monoclinic Al₅Ni₂Co₂Ru (Cm), (112̄0) surface, film thickness 4.1 Å by r2SCAN → density of states within about 0.2 eV of the Fermi level 0.577 states/eV per atom, spin polarisation near the Fermi level 11.46 %, largest spin moment on one atom 1.563 μB
orthorhombic AuTa₅ (Cmmm), (100) surface, film thickness 3.4 Å by HISS (remark: doubtful) → density of states within about 0.2 eV of the Fermi level 0.676 states/eV per atom